DFT results

| Crystal | Symmetry | System | Theory | Result |
|---|---|---|---|---|
| In$_{2}$Ga$_{6}$Se$_{7}$S | No. 156 | under biaxial strain of +1% in the (0001) plane | HSE06+D3(BJ) | lowest optical-branch frequency at the BZ center (negative for an imaginary mode) 14.13 1/cm |
| CdZn$_{4}$SeTe$_{4}$ | No. 160 | under biaxial strain of +2.4% in the (10$\bar{1}$0) plane | DFT (PBEsol) | lowest optical-branch frequency at the BZ center (negative for an imaginary mode) 26.46 1/cm |
| Nb$_{3}$Rh | No. 223 | under biaxial strain of +0.75% in the (001) plane | PET-MAD-S 1.6 (machine-learned potential) | lowest optical-branch frequency at the BZ center (negative for an imaginary mode) 116.5 1/cm |
| In$_{2}$Ga$_{2}$N$_{3}$As | No. 25 | at the lattice parameters of In$_{2}$Al$_{2}$N$_{3}$As | PET-OMat-S (machine-learned potential) | lowest optical-branch frequency at the BZ center (negative for an imaginary mode) 58.51 1/cm |
| SbSeCl | No. 12 | under biaxial strain of +2% in the (100) plane | rVV10 | lowest optical-branch frequency at the BZ center (negative for an imaginary mode) 34.03 1/cm |
| ZrMoS4 | Pm | +3% biaxial strain in the (001) plane, other dimensions held | r2SCAN+D3(BJ) | lowest optical-branch frequency at the BZ center (negative for an imaginary mode) 102.8 1/cm |
| Sr$_{3}$Ca$_{3}$GeO$_{8}$ | No. 12 | - | r2SCAN meta-GGA | lowest optical-branch frequency at the BZ center (negative for an imaginary mode) 76.52 1/cm; relative permittivity ε$_{r}$ (electronic contribution, averaged over directions) 3.404; isotropically averaged refractive index n(λ → ∞) 1.845 |
| SrCdS2O8 | R-3 | - | r2SCAN meta-GGA | lowest optical-branch frequency at the BZ center (negative for an imaginary mode) 76.89 1/cm; relative permittivity ε$_{r}$ (electronic contribution, averaged over directions) 2.810; isotropically averaged refractive index n(λ → ∞) 1.676; Δn (n$_{e}$ − n$_{o}$) -0.012 |